{"compound": "m-zirconia", "system": "palladium dopant on a zirconium site, charge 0, atom: Pd with 6 O at 1.96 to 2.15 Å, part of the defect", "method": "PBEsol ΔSCF on r²SCAN geometries", "remark": "such values missed their lab check, which had only other elements; less sure, as charge may have moved towards the hole", "Pd 3d core-level binding energy shift relative to substitutional Pd on the Zr site in charge state -2 [eV]": 2.85}
{"compound": "alpha-alumina", "space_group": "R-3c, No. 167", "system": "palladium dopant on an aluminum site, charge -3, atom: Pd with 3 O at 2.10 Å, part of the defect", "method": "HSE06 ΔSCF on r²SCAN geometries", "remark": "such values missed their lab check, which had only other elements", "Pd 3d core-level binding energy shift relative to substitutional Pd on the Al site in charge state +1 [eV]": -10.78}